Calculated properties

- amorphous HfO2 surface bearing 6.7 OH groups per nm², reaction O-H* + Hf(OtBu)4 → O-Hf(OtBu)3* + tBuOH (Hf(OtBu)4 = tetrakis(tert-butoxo)hafnium) at a full inhibitor layer of trimethoxy(propyl)silane (bound by Si(nPr)(OMe)3 + H* → SiC5H13O2* + CH4O; 2.5 per nm²), less one molecule per cell,, surface cell area 1.19 nm²: rev-vdW-DF2//r2SCAN+rVV10 (remark: not checked against measurements; one patch of a glass that a learned potential made) reaction energy (from the separated reactants to the adsorbed products) -0.08 eV, reaction energy (from the separated reactants to the separated products) 0.28 eV
- the gas-phase dissociation Ir(Me-amd)(cod)⁻ → Ir(cod) + Me-amd⁻, Me-amd: N,N'-dimethylacetamidinato, cod: 1,5-cyclooctadiene: ωB97M-V//ωB97X-D3(BJ) (remark: not checked against measurements; more diffuse functions might bind the anion more; the ion is at best metastable; a dipole-bound anion wouldn't show in this basis) dissociation energy at 0 K 2.73 eV
- IGZO (P2/m), silver atom occupying a gallium lattice site (AgGa), Ga and Zn ordered in rows, charge -1, spin 1/2, about Cs symmetry, nucleus: Ga with 5 O at 1.90 to 1.97 Å, 3.08 Å from the atom with the most spin: HSE06 hybrid DFT (remark: the isotropic part lacks core polarization) isotropic ⁶⁹Ga hyperfine coupling a -30.7 MHz, axial ⁶⁹Ga hyperfine coupling b (A∥ = a + 2b) 0.43 MHz
- wurtzite ZnO (P63mc), N on O's site next to a vacancy of O, charge +2, spin 1/2, about Cs symmetry, nucleus: Zn with 3 O at 1.95 to 1.97 Å and 1 N at 2.06 Å, 2.06 Å from the atom with the most spin, mean of 2 alike: HSE06 hybrid DFT (remark: the isotropic part lacks core polarization) principal ⁶⁷Zn hyperfine value (smallest in size) 8.29 MHz, principal ⁶⁷Zn hyperfine value (middle in size) -12.7 MHz, principal ⁶⁷Zn hyperfine value (largest in size) -16.5 MHz
- wurtzite cadmium selenide, titanium interstitial (Ti_i): r2SCAN+rVV10 with HSE06 band edges (remark: a lower state may be missing; spin-orbit coupling matters here, and is left out; less sure for a partly filled d or f shell; an unsure finite-size correction) transition level above valence band (+3/+2) 0.31 eV, transition level below conduction band (+3/+2) 1.27 eV
- Sn3Pt2 (P6_3/mmc), DFT-r2SCAN optimised crystal structure: DFT (PBEsol) ballistic conductance per area (across the (0001) plane) 0.388 ×10¹⁵ S/m², ballistic conductance per area (across the (10-10) plane) 0.571 ×10¹⁵ S/m², ballistic conductance per area (across the (11-20) plane) 0.587 ×10¹⁵ S/m², ballistic conductance per area (across the (10-11) plane) 0.558 ×10¹⁵ S/m²
- reaction Ru(acac)2(CO)2(g) + 18 O3(g) → Ru(s) + 12 CO2(g) + 7 H2(g) + 18 O2(g), acac: acetylacetonate: ωB97M(2) with measured sublimation enthalpies (remark: the same calculation in ωB97M-V missed its lab check) reaction enthalpy at 298 K -69.91 eV
- Ta_4/h-BN monolayer, no reaction with the surface: DFT (PBEsol) (remark: the same calculation in r2SCAN+rVV10 missed its lab check) energy of the heaped or upright form less the flat-lying form 0.13 eV
- Al at the Σ9 (221)[1-10] symmetric tilt grain boundary in fcc Cu, 1.3 solute atoms per nm²: RPBE (remark: the same calculation in r2SCAN missed its lab check; the solute's site lies off the boundary plane) segregation energy from its most stable site in bulk Cu (negative if bound) (most stable site) -0.01 eV
- thermal ALD of MoSi2 on Si-terminated tetragonal MoSi2(112) from Mo((CH3)3CN)2(N(CH3)2)2, then SiCl4, then H2, doses: 10 Pa for 2 s then 100 Pa for 10 s then 100 Pa for 10 s, with 5 s purges: a mean-field microkinetic model on optB88-vdW//rev-vdW-DF2 (worse than guessing on published processes) (remark: this model missed its lab check; growth from the precursor alone may be false; the model has no sink for the precursor's carbon, so any that stays limits growth; saturation is unsure, as dense layers rebuild the surface; no growth of MoSi2, with solid Si3N4 favoured; that may be false, as this functional puts deposition too far uphill) net Mo growth per cycle (100 °C) 0.00 atoms/nm², net Si growth per cycle (100 °C) 0.00 atoms/nm², net Mo growth per cycle (200 °C) 0.00 atoms/nm², net Si growth per cycle (200 °C) 0.00 atoms/nm²
- AlN in the NaCl (B1) structure containing 4.17% indium on the metal sites, 0 GPa, Al46In2N48 quasirandom supercell, single configuration: r2SCAN+rVV10 effective coordination number of Al 6.0, mean bond length of Al 2.027 Å, effective coordination number of In 6.0, mean bond length of In 2.152 Å, effective coordination number of N 5.9, mean bond length of N 2.030 Å
- beta-gallium(III) oxide, phosphorus atom occupying an oxygen lattice site (PO), charge 0, spin 1/2, on the O site with 3 Ga at a mean 1.91 Å, about Cs symmetry, nucleus: O with 3 Ga at 1.85 to 1.95 Å, 2.83 Å from the atom with the most spin, mean of 2 alike: DD-PBE0 on HSE06 geometries (remark: this charge is never the stable one) isotropic ¹⁷O hyperfine coupling a -35.0 MHz, axial ¹⁷O hyperfine coupling b (A∥ = a + 2b) -8.61 MHz, quadrupole coupling eQVzz/h of ¹⁷O 5.30 MHz, net spin on the atom (in its Voronoi cell) 0.057 electrons
- gaseous MoHCl3, name: trichlorohydridomolybdenum: ωB97M-V//ωB97X-D3(BJ) (remark: not checked against measurements) vertical ionization energy 9.21 eV, adiabatic ionization energy 9.02 eV, vertical electron affinity 1.81 eV, adiabatic electron affinity 2.57 eV, anion vertical detachment energy 3.20 eV
- gaseous MoCl4I, name: tetrachloroiodomolybdenum: ωB97M-V//ωB97X-D3(BJ) (remark: not checked against measurements; unsure, as CCSD(T) disagrees) vertical ionization energy 9.30 eV
- In-Ga-Zn oxide (amorphous, 3:1:1 metal atomic ratio), In atom (bonded to 5 O at 2.05 to 2.31 Å) (the lower in coupling of 2 such), quenched, defect-free, sample ID 2: r2SCAN with semicore states (remark: such values missed their lab check, which had only other elements; a learned potential made the glass) quadrupole coupling C_Q of ¹¹⁵In -267 MHz
- reaction Ta((CH3)3CNH)(NH3)* → Ta((CH3)3CNH2)(NH2)* on N-terminated ε-TaN(10-11): r2SCAN+rVV10//rev-vdW-DF2 (remark: the same calculation in rev-vdW-DF2 missed its lab check) activation barrier from the adsorbed reactant 1.10 eV
- V_Ge near the fully strained Si0.75Ge0.25/Si(001) heterointerface, at a depth of 3.4 Å in the Si0.75Ge0.25 from interface 1, with 2 Ge + 2 Si as nearest neighbors: HSE06 hybrid DFT (remark: one site in one model; includes a wider rearrangement of the stack; this method missed its lab check) vertical level above valence band of Si0.75Ge0.25 (charge 0 to -1) 0.64 eV, relaxation energy after the vertical transition (charge 0 to -1) 0.13 eV, vertical level above valence band of Si0.75Ge0.25 (charge -1 to 0) 0.21 eV, relaxation energy after the vertical transition (charge -1 to 0) 0.29 eV, mass-weighted displacement ΔQ between the charge states (0/-1) 7.1 amu^½ Å
- isolated system of one neutral rhodium atom and one neutral platinum atom, lowest-energy electronic solution found: scalar-relativistic r2SCAN energy of the next electron configuration found above the lowest (1.1 Å apart) 0.93 eV, energy of the next electron configuration found above the lowest (1.2 Å apart) 0.45 eV, energy of the next electron configuration found above the lowest (1.3 Å apart) 0.16 eV, energy of the next electron configuration found above the lowest (1.4 Å apart) 0.82 eV, energy of the next electron configuration found above the lowest (1.6 Å apart) 0.94 eV, energy of the next electron configuration found above the lowest (1.8 Å apart) 0.57 eV
- the reaction CH3CHCH2* → CH3CHCH* + H* on Al-terminated θ-CuAl2(001): r2SCAN+rVV10//rev-vdW-DF2 (remark: the same calculation in rev-vdW-DF2 missed its lab check) activation barrier from the adsorbed reactant 1.55 eV, energy of the transition state relative to the gas-phase reactant 0.24 eV
- three-step thermal ALD of Ir on the Ir(111) surface with sequential Ir(CH2CHCH2)3, O2 and NH3 exposures, doses: 10 Pa for 2 s then 100 Pa for 10 s then 100 Pa for 10 s, with 5 s purges: a mean-field microkinetic model on optB88-vdW//rev-vdW-DF2 (worse than guessing on published processes) (remark: this model missed its lab check; the precursor already loosens a ligand as it lands; the model has no sink for the precursor's carbon, so any that stays limits growth; no growth of Ir, with solid IrO2 favoured; that may be false, as this functional puts deposition too far uphill) net Ir growth per cycle (100 °C) 0.12 atoms/nm²
- Hf0.5Zr0.5O2 + 6.25 at.% Ge (cation basis), orthorhombic Pbca, antipolar, epitaxial constraint: polar phase (111), biaxial strain +2%, orientation of lowest energy for this phase, 1 SQS, Hf15Zr15Ge2O64: HSE06 on r2SCAN+rVV10 geometries (remark: not checked against measurements) calculated band gap (counting any defect levels) 5.00 eV
- amorphous In-Ga-Zn oxide (In:Ga:Zn = 1:2:1), Zn atom (neighbours O at 1.92, 2.02, 2.05 and 2.43 Å; H at 1.70 Å; nearest metal Ga at 3.13 Å; 1.7 Å from the defect) at interstitial H (charge 0; as H on metal; nearest metals Zn at 1.7 Å, Ga at 2.5 Å, Ga at 2.8 Å, Ga at 2.9 Å and In at 2.9 Å): LAK on r2SCAN geometries (remark: a learned potential made the glass; this form is never the stable one in HSE06) net s spin on the atom (in its PAW sphere) 0.006 electrons, net p spin on the atom (in its PAW sphere) 0.019 electrons, net d spin on the atom (in its PAW sphere) 0.079 electrons
- In-Ga-Zn oxide (amorphous, 5:1:6 metal atomic ratio), 36 Zn atoms, quenched, defect-free, sample ID 2: r2SCAN meta-GGA (remark: not checked against measurements; a learned potential made the glass) standard deviation over atoms of the initial-state Zn 1s shift 0.26 eV, lowest initial-state Zn 1s binding-energy shift (relative to their mean) -0.67 eV, highest initial-state Zn 1s binding-energy shift (relative to their mean) 0.37 eV
- bare (111)-oriented platinum surface, C atom (in C5MoO5; bonded to O and Mo; one of 2 alike) of the adsorbed product of the step Mo(CO)6 → Mo(CO)5* + CO*, surface concentration Γ = 0.94 nm⁻²: r2SCAN+rVV10 (remark: the program warned about the relaxation's electronic state; the product may have lower forms) bond length C-O 1.14 Å, bond length C-Mo 2.05 Å, height above the adsorbate-free surface's top heavy atom 2.7 Å
- gaseous Al(nPr)Cl2, name: dichloro(propyl)aluminium: B2GP-PLYP-D3(BJ)//ωB97X-D3(BJ) vertical ionization energy 10.35 eV, adiabatic ionization energy 9.33 eV
- B2 AgSc, DFT-r2SCAN optimised crystal structure: HSE06 hybrid DFT ballistic conductance per area (across the (001) plane) 0.703 ×10¹⁵ S/m², ballistic conductance per area (across the (110) plane) 0.808 ×10¹⁵ S/m², ballistic conductance per area (across the (111) plane) 0.862 ×10¹⁵ S/m²
- HF adsorbed on β-Si3N4(0001) carrying 6.0 F atoms and 6.0 NH groups per square nanometre, undissociated, 0.67 molecules/nm²: r2SCAN+rVV10 deformation energy of the surface 0.06 eV, deformation energy of the adsorbate 0.01 eV, interaction energy of the deformed adsorbate and surface -0.46 eV, nonlocal dispersion term of the adsorption energy -0.09 eV, zero-point energy change on adsorption 0.07 eV, highest harmonic wavenumber of the adsorbate 3759 cm-1
- In-Ga-Zn oxide (amorphous, 5:1:3 metal atomic ratio), In atom (neighbours O at 2.15, 2.21, 2.22, 2.34 and 2.48 Å; H at 1.86 Å; nearest metal Zn at 3.12 Å; 1.86 Å from the defect) at an O vacancy holding one H (charge +1; as H on metal; the missing O was bonded to 3 In and 1 Zn; nearest metals In at 2.0 Å, In at 2.2 Å, Zn at 2.2 Å, In at 2.7 Å and In at 3.5 Å): HSE06 on r2SCAN geometries (remark: such values missed their lab check, which had only other elements; a learned potential made the glass; the sign means little, as η is near 1) quadrupole coupling C_Q of ¹¹⁵In 173 MHz, field-gradient asymmetry η 0.94
- third intermediate in the aqueous cleavage of the Hf-O bond of Hf(OH)3-OHf(OH)3 (a cluster model of HfO2) by two HF, 3 further explicit waters, etchant at 1 mol/L, its parts already together, a path on which the metal first binds the new group; at this point: with the bond whole and a new group other than water on the metal: ωB97M-V/SMD//B3LYP-D4 Hf-O Wiberg bond order (bond to the leaving group) 0.20, intrinsic atomic orbital charge on the central Hf 1.80 e, intrinsic atomic orbital charge on the leaving O -0.68 e
- palladium silicide (P-62m), palladium on the silicon site (PdSi), 1b sublattice of Si: RPBE + dilute-defect thermodynamics (remark: not checked against measurements; the crystal distorts easily, so it may depend on the cell; a host atom left its site as it relaxed; may depend on the cell's size) effective formation energy at low temperature (stoichiometric crystal) 3.00 eV
- amorphous Ga-Zn oxide (Ga:Zn = 2:1), O atom (bonded to 3 Ga; 2.10 Å from the defect) at an O vacancy holding two H (charge +2; as one H on metal and a hydroxyl; the missing O was bonded to 3 Ga; nearest metals Ga at 1.6 Å, Ga at 2.0 Å, Ga at 2.7 Å, Ga at 3.4 Å and Ga at 3.4 Å): LAK on r2SCAN geometries (remark: such values missed their lab check; a learned potential made the glass; includes a lasting rearrangement of the glass) quadrupole coupling C_Q of ¹⁷O 5.43 MHz
- gaseous SiF3(OEt): PBE0-D3(BJ) Si-F distance (centre to ligand) 1.574 Å, Si-O distance (centre to ligand) 1.595 Å, intrinsic atomic orbital charge on the central Si 2.08 e, Bader charge on the central Si 3.33 e